r2SCAN meta-GGA predicts that Ta2NbAl9 (space group Fmmm) has a density of states N(E) averaged over approximately EF ± 0.4 eV of 0.149 states/eV per atom.
AM05 predicts that G-phase Ti6Ni16Ge7 has a density of states N(E) averaged over approximately EF ± 0.4 eV of 0.715 states/eV per atom.
WC gives dipalladium silicide (space group Pnnm) a density of states N(E) averaged over approximately EF ± 0.4 eV of 0.433 states/eV per atom.
PW91 gives orthorhombic platinum monogermanide a density of states N(E) averaged over approximately EF ± 0.4 eV of 0.290 states/eV per atom.
r2SCAN meta-GGA gives WGeSi (space group Cm) (-4.5% strain along the [010] axis, no transverse cell relaxation) a density of states N(E) averaged over approximately EF ± 0.4 eV of 0.172 states/eV per atom, an elastic strain energy of 40.28 meV/atom and a uniaxial tensile stress (negative in compression) of -20.57 GPa.
DFT-LDA gives MnFe2Ni9 (space group Cmmm) (pressure: 6 GPa) a density of states N(E) averaged over approximately EF ± 0.4 eV of 0.970 states/eV per atom, a spin polarization ratio near the Fermi energy of -20.31 % and a largest atomic spin magnetic moment of 2.938 μ_B.
GGA-PBEsol predicts that NiPd (space group P4/mmm) (P4/mmm site ordering, fraction of unlike pairs = 22%) has a density of states N(E) averaged over approximately EF ± 0.4 eV of 1.497 states/eV per atom, a spin polarization ratio near the Fermi energy of -46.77 % and a largest atomic spin magnetic moment of 0.713 μ_B.
optB88-vdW predicts that HfZrN (space group Pm) ((001) biaxial strain, ε = -1.5%) has a density of states N(E) averaged over approximately EF ± 0.4 eV of 0.486 states/eV per atom.